Calculated properties

gaseous HfCl2(OMe) (name: dichloro(methoxo)hafnium) was studied in G0W0@ωB97X-D3(BJ)//ωB97X-D3(BJ) (remark: not checked against measurements), where its BE of occupied level 13 (levels counted from the highest, degeneracies grouped) equals 31.0 eV.